First-principles data

crystal; symmetry; case; theory; result
ordered Mg0.2Zn0.8Te; I-4, #82; temperature: 300; Boltzmann equation in PET-MAD, on a structure that the potential relaxed and DFT didn't; "share of the lattice thermal conductivity that is tunnelling between modes at 300 K by the Boltzmann equation in a learned potential 1.00 %; share of the heat-carrying phonons' scattering that is by four-phonon collisions at 300 K by the Boltzmann equation in a learned potential 21.0 %; free path beyond which half of the heat is carried at 300 K by the Boltzmann equation in a learned potential 653.5 nm; lattice thermal conductivity along a at 300 K by the Boltzmann equation in a learned potential 19.52 W/(m K); lattice thermal conductivity along b at 300 K by the Boltzmann equation in a learned potential 19.52 W/(m K); lattice thermal conductivity along c at 300 K by the Boltzmann equation in a learned potential 18.78 W/(m K)"
tetragonal thallium monoselenide(100) surface; I4/mcm, #140; -; r2SCAN meta-GGA; surface energy 0.20 J/m²